DFT results

* the reaction H2* + F* → HF* + H* on Rh(111) precovered with 11.9 F per nm², 1.01 nm² cell: r2SCAN+rVV10//rev-vdW-DF2 (remark: not checked against measurements; an adsorbed state may be short-lived; the slab's lower magnetic state isn't used) reaction energy (each species adsorbed separately) -1.63 eV
* bare Ti(0001), reaction TiCl4 → TiCl3* + Cl* (dissociative adsorption), 1.19 nm² cell: rev-vdW-DF2//r2SCAN+rVV10 (remark: not checked against measurements; its electronic state is in doubt; other bonds change too; r2SCAN+rVV10's magnetism here may be an artefact) reaction energy (from the separated reactants to the product) -5.57 eV
* the reaction Ru(dmbd)(CO)3* → Ru(CH3C(CH2)C(CH2)CH2)(CO)3* + H* on Ru(10-15), dmbd: 2,3-dimethylbutadiene: RPBE//rev-vdW-DF2 (remark: this method puts whole depositions too far uphill) reaction energy (each species adsorbed separately) 0.19 eV
* reaction Al(N(CH3)2)(Me-amd)* → Al(N(CH3)2)* + Me-amd* on Al-terminated NiAl(100), Me-amd: N,N'-dimethylacetamidinate: RPBE//rev-vdW-DF2 (remark: this method puts whole depositions too far uphill) reaction energy (each species adsorbed separately) -0.42 eV
* Cu(C2H5)* → Cu(C2H4)* + H* on Al/Cu-terminated η2-CuAl(001) (axes b < c < a): r2SCAN+rVV10//rev-vdW-DF2 (remark: this method puts whole depositions too far uphill) reaction energy (each species adsorbed separately) 0.37 eV
* reaction Al(iPr-amd)(CH3)* → Al(iPr-amd)* + CH3* on Co(0001), iPr-amd: N,N'-diisopropylacetamidinate: optB88-vdW//rev-vdW-DF2 (remark: this method puts whole depositions too far uphill) reaction energy (each species adsorbed separately) -0.24 eV
* otherwise clean InSb(110) surface, reaction Cl* + H* → HCl(g) (recombinative desorption) at two bonded surface atoms (In-Cl and Sb-H), periodic surface cell, 1.80 nm²: HSE06-D3(BJ)//r2SCAN+rVV10 (remark: not checked against measurements) reaction energy (to the separated products) 1.03 eV, reaction energy (to the adsorbed products, before desorption) 0.53 eV, desorption energy of the gaseous product 0.50 eV
* reaction Al(CH3)2ClF* + ZrF3* → Zr(CH3)F3* + Al(CH3)ClF* on D0₂₃-structured ZrAl3(110) with Al termination: optB88-vdW//rev-vdW-DF2 (remark: this method puts whole depositions too far uphill) reaction energy (each species adsorbed separately) -0.66 eV
* CuCl(110), ligand transfer Cl* + Hhfac → hfac* + HCl, which hands hfac to a top Cu atom (originally bonded to 3 Cl), 1.60 nm² cell: rev-vdW-DF2//r2SCAN+rVV10 (remark: not checked against measurements; the product has a lower form; the whole slab distorted, so it may not be the real surface) reaction energy (from the separated reactants to the separated products) 1.09 eV
* the reaction HF* → F* + H* on Ir(100): optB88-vdW//rev-vdW-DF2 (remark: not checked against measurements) reaction energy (each species adsorbed separately) -0.47 eV
* reaction AlH(N(CH3)2)* → AlH* + N(CH3)2* on Al/Cu-terminated θ-CuAl2(101): rev-vdW-DF2 (remark: this method puts whole depositions too far uphill) reaction energy (each species adsorbed separately) 0.22 eV
* the reaction SiCH3* → CH3* + Si* on Si/Ti-terminated C54-TiSi2(131) (axes a < b < c): optB88-vdW//rev-vdW-DF2 (remark: not checked against measurements) reaction energy (each species adsorbed separately) 0.08 eV
* amorphous SiBCN with 8% H (modelled as Si28B24N54C8H10), reaction Si-N + CH3OH → Si-OCH3 + H-N of one molecule with one Si-N bond, at one 1.78 Å bond picked as typical, with the attacked Si bonded to 4 N, and the leaving N to 3 Si at angles of 111° and 122° to the bond: r2SCAN on r2SCAN+rVV10 geometries (remark: the same calculation in r2SCAN+rVV10 missed its lab check on reaction energies; the glass is a bond-switching model; this glass's gap and easiest reactions may be those of defects) reaction energy (from the free gas and the empty glass, negative if favourable) 0.88 eV
* the reaction SiI2* → SiI* + I* on Si-terminated HfSi(210) (axes b < c < a): r2SCAN+rVV10//rev-vdW-DF2 (remark: not checked against measurements) reaction energy (each species adsorbed separately) -0.08 eV
* bare monoclinic ZrO2(-111), reaction SiCl3* → SiCl2* + Cl* (further dissociation; following Si2Cl6 → SiCl3* + SiCl3*; the grafted Si is bonded to one O of the surface; SiCl3 = trichlorosilyl), 1.33 nm² cell: rev-vdW-DF2//r2SCAN+rVV10 (remark: not checked against measurements) reaction energy -0.07 eV, reaction energy (to the product, at the best site found) -0.26 eV
* amorphous SiO2 surface with an OH density of 4.1 nm⁻², reaction O-H* + O-VOCl2* → (O)2VOCl* + HCl (later ligand exchange; following O-H* + VOCl3 → O-VOCl2* + HCl; the grafted V is bonded to one O of the surface), periodic surface cell, 1.45 nm²: rev-vdW-DF2//r2SCAN+rVV10 (remark: not checked against measurements; one patch of a glass that a learned potential made) reaction energy (to the separated products) 0.63 eV, reaction energy (to the adsorbed products, before desorption) 0.39 eV, desorption energy of the gaseous product 0.24 eV